Calculated properties

thermal ALD of rhodium on Rh(111) with [RhCl(CO)2]2 as the precursor, followed by O2 and then NH3, doses: 10 Pa for 2 s then 100 Pa for 10 s then 100 Pa for 10 s, with 5 s purges by a mean-field microkinetic model on rev-vdW-DF2 (worse than guessing on published processes) (remark: this model missed its lab check; the model has no sink for the precursor's carbon, so any that stays limits growth; by-products leave only because the model's crowding weakens their binding; unlimited, CVD-like growth from an endless supply of gas) => net Rh gain per ALD cycle at a substrate temperature of 300 °C 10 atoms/nm², net Rh gain per ALD cycle at a substrate temperature of 400 °C 230 atoms/nm²